compound, space group, case, theory, result
NiPt3Zn2H2, P-3m1, -, DFT (r2SCAN), magnetization M 0.00 μB per atom
WMoO4, P-6m2, -, r2SCAN+U, mass density 7.97 g/cm^3; formation energy with respect to competing phases 322 meV per atom
Y5In2O2, "Imma, orthorhombic", -, DFT (r2SCAN), phonon-limited resistivity along the most conductive direction at 300 K 71.19 uOhm cm
SrAg4Sb2, "R-3m, rhombohedral", compare: mixture, PBEsol against the same mixture, formation energy with respect to competing phases (PBEsol) 10 meV per atom